Simulation summary

crystal & space group & case & method & remark & quadrupole coupling eQVzz/h of ⁷⁵As [MHz] & net spin on the atom (in its Voronoi cell) [electrons] \\
\hline
zinc-blende GaAs & F-43m & B on Ga's site next to a vacancy of As, charge 0, spin 1/2, about Cs symmetry, nucleus: As with 4 Ga at 2.45 to 2.46 Å, 5.87 Å from the atom with the most spin, mean of 2 alike & PBEsol on HSE06 geometries & this charge is never the stable one & 11.9 & 0.020 \\
4H-SiC & P63mc & As on Si's site next to Sc on Si's site, 4H polytype, charge +1, spin 1/2, on the hexagonal site of Si and the quasi-cubic site of Si, about Cs symmetry, nucleus: As with 4 C at 1.88 to 1.94 Å, part of the defect, 5.11 Å from the atom with the most spin & r²SCAN on HSE06 geometries & - & -19.7 & 0.000 \\